First-principles data

At the DFT (LDA) level, Al3In2GaP4As2 in Cm (remark: doubtful: it includes the strain energy of another functional's geometry) shows a mixing energy relative to In5GaP4As2 and Al5GaP4As2 in the Cm structure of 7.448 meV per atom.